When orthorhombic Cs2PdAs2 [Cmcm, no. 63] (at 300 K) is calculated with r2SCAN+rVV10, the lattice thermal conductivity κL of an individual 100 nm crystallite along the a axis is 0.55 W/m·K, the grain-interior phonon thermal conductivity parallel to b at 100 nm grain size is 0.38 W/m·K and the lattice thermal conductivity along the c axis within a single 100 nm grain is 0.88 W/m·K.
We ran r2SCAN+rVV10 on tetragonal AgInGeSe4 [I-4, no. 82] (at 300 K) and found that its lattice thermal conductivity κL of an individual 100 nm crystallite along the a axis is 1.4 W/m·K, its grain-interior phonon thermal conductivity parallel to b at 100 nm grain size is 1.4 W/m·K and its lattice thermal conductivity along the c axis within a single 100 nm grain is 1.2 W/m·K.
We ran r2SCAN on orthorhombic Ba3ZrF10 [Cmcm, no. 63] (at 300 K) and found that its lattice thermal conductivity κL of an individual 100 nm crystallite along the a axis is 0.86 W/m·K, its grain-interior phonon thermal conductivity parallel to b at 100 nm grain size is 0.68 W/m·K and its lattice thermal conductivity along the c axis within a single 100 nm grain is 1.1 W/m·K.
We ran r2SCAN+rVV10 on orthorhombic Ba2MgAsP [Cmc21, no. 36] (at 600 K) and found that its lattice thermal conductivity κL of an individual 100 nm crystallite along the a axis is 1.4 W/m·K, its grain-interior phonon thermal conductivity parallel to b at 100 nm grain size is 0.63 W/m·K and its lattice thermal conductivity along the c axis within a single 100 nm grain is 0.84 W/m·K.
When AgInSnTe4 [I-4] (at 600 K) is calculated with r2SCAN+rVV10, the lattice thermal conductivity κL of an individual 100 nm crystallite along the a axis is 0.73 W/m·K, the grain-interior phonon thermal conductivity parallel to b at 100 nm grain size is 0.73 W/m·K and the lattice thermal conductivity along the c axis within a single 100 nm grain is 0.66 W/m·K.
When monoclinic AlVO4 [C2/m, no. 12] (at 300 K) is calculated with r2SCAN, the lattice thermal conductivity κL of an individual 100 nm crystallite along the a axis is 7.8 W/m·K, the grain-interior phonon thermal conductivity parallel to b at 100 nm grain size is 12 W/m·K and the lattice thermal conductivity along the c axis within a single 100 nm grain is 5.8 W/m·K.
We ran r2SCAN on monoclinic Ca2Nb2O7 [P21, no. 4] (at 300 K) and found that its lattice thermal conductivity κL of an individual 100 nm crystallite along the a axis is 2.7 W/m·K, its grain-interior phonon thermal conductivity parallel to b at 100 nm grain size is 2.0 W/m·K and its lattice thermal conductivity along the c axis within a single 100 nm grain is 1.3 W/m·K.
When orthorhombic BaSc2S4 [Cmcm, no. 63] (at 600 K) is calculated with r2SCAN, the lattice thermal conductivity κL of an individual 100 nm crystallite along the a axis is 1.7 W/m·K, the grain-interior phonon thermal conductivity parallel to b at 100 nm grain size is 0.90 W/m·K and the lattice thermal conductivity along the c axis within a single 100 nm grain is 1.3 W/m·K.